Computed values

Bi<sub>2</sub>NiO<sub>6</sub> in P4<sub>2</sub>/mnm was studied in r2SCAN+DMFT at 600 K, where its fractional character of one magnetic ion type at the poorer band-gap edge from DMFT equals 0.00 %.